Computed values

Calculations on monoclinic VLi4O4F [#9] with DD-r2SCANH yield an energy by which the lowest direct gap exceeds the band gap with the DD-r2SCANH functional of 0.09 eV.